{"formula": "Pd2In", "sg": "Pnma", "case": "(001) surface, 8.2 Å film", "xc": "GGA-PBEsol", "γ_surf [J/m2]": 1.4}
{"formula": "B5P2As2Sb", "sg": "R3m", "xc": "AM05", "calculated widest DOS gap near the Fermi level E_F [eV]": 0.349, "calculated ε(lowest unoccupied) − ε(highest occupied) [eV]": 0.349}